Simulation summary

At the LAK ΔSCF on r2SCAN geometries level, an O atom (bonded to 1 Si at 1.61 Å and 1 Ti at 1.89 Å with an angle of 116°; 4.2 Å from the defect's centre; 1.9 Å into the amorphous SiO2 from the electrode's outer plane) at La on Si's site (2.9 Å into the amorphous SiO2 from the electrode's outer plane) in a stack of amorphous SiO2 between TiN(001) electrodes with 1.7 more O per nm² (remark: atoms' shifts narrowly missed their lab check; one small model of the interface; atoms move off their sites; the oxide's binding energies are probably too high) shows an O 1s BE (vs. E_F, calibrated to one measured line) of 530.23 eV.
At the PBEsol ΔSCF on r2SCAN+rVV10 geometries level, a surface O atom (bonded to H and Hf, and to Mg of the adsorbate; level with the adsorbate-free surface's top heavy atom) beside the adsorbed product of the step O-H* + MgCp2 → O-Mg(C5H5)* + CpH on hydroxylated (-111) facet of m-HfO2 bearing 2.3 terminal and 2.3 bridging OH groups plus 2.3 adsorbed H2O per nm² (adsorption density 0.76 nm⁻²) (remark: its lab check passed, but had no case like this; the product may have lower forms) shows an O 1s binding energy (referenced to the vacuum level of the adsorbate-free surface, calibrated to one measured line) of 535.90 eV and an O 1s core-level shift with respect to the substrate line of 1.02 eV.
At the PBEsol ΔSCF on r2SCAN+rVV10 geometries level, an O atom (in O2S; bonded to S) of reacted SO2 (turned into CH3O2S (with CH3 from the slab, on Si)) on α-cristobalite SiO2(101) with 2.4 OSiMe3 and 2.4 OH per nm² (coverage 0.61 per nm²) (remark: its lab check passed, but had no case like this; one of several forms of this termination; other products may be lower) shows an O 1s binding energy (referenced to the vacuum level of the adsorbate-free surface, calibrated to one measured line) of 536.11 eV and an O 1s core-level shift with respect to the substrate line of -1.11 eV.
According to PBEsol ΔSCF on r2SCAN+rVV10 geometries, a surface O atom (bonded to 2 Zr, and to C of the adsorbate; level with the adsorbate-free surface's top heavy atom) beside intact adsorbed acetone on clean m-ZrO2(-111) (adsorption density 0.75 nm⁻²) (remark: its lab check passed, but had no case like this; a bond of the surface opens) has an O 1s binding energy (referenced to the vacuum level of the adsorbate-free surface, calibrated to one measured line) of 536.41 eV and an O 1s core-level shift with respect to the substrate line of 1.07 eV.
At the PBEsol ΔSCF on r2SCAN+rVV10 geometries level, an O atom (bonded to C and Si) of intact adsorbed SiPh(OMe)3 on amorphous Al2O3 with a surface OH density of 7.2 nm⁻² (adsorption density 0.45 nm⁻²) (remark: its lab check passed, but had no case like this; one small patch, and a learned potential made the glass; the surface is metastable, as it has a lower form) shows an O 1s binding energy (referenced to the vacuum level of the adsorbate-free surface, calibrated to one measured line) of 538.02 eV and an O 1s core-level shift with respect to the substrate line of 1.98 eV.
At the PBEsol ΔSCF on r2SCAN+rVV10 geometries level, an O atom (bonded to H and C, and to La of the surface; donating an H bond to O) of intact adsorbed acetylacetone (enol) on bare hexagonal La2O3(0001) (coverage 0.83 per nm²) (remark: its lab check passed, but had no case like this; at best metastable, as a reacted form is lower; a little less sure, as it converged slowly) shows an O 1s binding energy (referenced to the vacuum level of the adsorbate-free surface, calibrated to one measured line) of 536.73 eV.
At the RPBE ΔSCF on r2SCAN+rVV10 geometries level, a surface O atom (bonded to 3 Mo, and to Ti of the adsorbate; 0.1 Å above the adsorbate-free surface's top heavy atom; one of 2 alike) beside reacted Ti(OiPr)4 (split into C9H21O3Ti (on Mo and O) and C3H7O (on Mo)) on half-monolayer (2×1) phase of O in triply coordinated sites on Mo(110) (adsorption density 0.55 nm⁻²) (remark: its lab check passed, but had no case like this; other products may be lower) shows an O 1s core-level binding energy relative to E_F (calibrated against one experimental peak) of 530.59 eV.
At the PBEsol ΔSCF on r2SCAN+rVV10 geometries level, an O atom (in C2F3O2; bonded to C, and to 2 Y of the surface) of the adsorbed product of the step OH* + CF3COOH → O2CCF3* + H2O on hydroxylated (111) surface of bixbyite-type Y2O3 with a bridging OH coverage of 3.1 nm⁻² (adsorption density 0.52 nm⁻²) (remark: its lab check passed, but had no case like this; the product may have lower forms) shows an O 1s binding energy (referenced to the vacuum level of the adsorbate-free surface, calibrated to one measured line) of 536.59 eV and an O 1s core-level shift with respect to the substrate line of 3.45 eV.
According to r2SCAN ΔSCF on r2SCAN+rVV10 geometries, an O atom (in OS; bonded to S, and to Ti of the surface) of reacted SOCl2 (split into OS (on Ti) and 2 × Cl (on Ti)) on bare TiN(100) (coverage 0.86 per nm²) (remark: its lab check passed, but had no case like this; other products may be lower) has an O 1s core-level binding energy relative to E_F (calibrated against one experimental peak) of 530.54 eV.
At the PBEsol ΔSCF on r2SCAN geometries level, an added O atom (bonded to 4 Pt at 2.00 to 2.07 Å; 2.9 Å into the electrode from the electrode's outer plane) at interstitial O (2.9 Å into the electrode from the electrode's outer plane) in a stack of amorphous HfO2 MIM capacitor with Pt(111) electrodes (remark: atoms' shifts narrowly missed their lab check; one small model of the interface; the stack has a lower, rebuilt form; includes a wider rearrangement of the stack) shows an O 1s BE (vs. E_F, calibrated to one measured line) of 531.34 eV.
According to HSE06 ΔSCF on r2SCAN+rVV10 geometries, an O atom (in HO2; bonded to O, and to 2 Zn of the surface) of the adsorbed product of the step OH* + H2O2 → OOH* + H2O on hydroxylated wurtzite ZnO(0001), with 5.6 bridging OH per nm² (coverage 0.92 per nm²) (remark: the slab has an unscreened polarization field; the slab's own field lowers the top's lines by roughly 0.2 eV against the substrate's; the product may have lower forms; less sure, as electrons probably drifted into a level that the hole pulls down) has an O 1s binding energy (referenced to the vacuum level of the adsorbate-free surface, calibrated to one measured line) of 534.76 eV and an O 1s core-level shift with respect to the substrate line of 1.65 eV.
According to HSE06 ΔSCF on r2SCAN+rVV10 geometries, an O atom (in O2Ru; bonded to Ru, and to Si of the surface) of reacted RuO4 (split into ORu (on Si) and 3 × O (on Si)) on Si(100)-(2×1), with one NH2 and one H on each dimer, and every NH2 on the same side of the row (coverage 0.85 per nm²) (remark: its lab check passed, but had no case like this; other products may be lower) has an O 1s binding energy (referenced to the vacuum level of the adsorbate-free surface, calibrated to one measured line) of 533.58 eV.